Computed values

Crystal; Space group; Method; ⟨V_Bader⟩(Cu) [Å3]; ⟨V_Bader⟩(Au) [Å3]; ⟨V_Bader⟩(Ge) [Å3]
Cu6AuGe2; Immm; r2SCAN; 11.8; 18.6; 15.4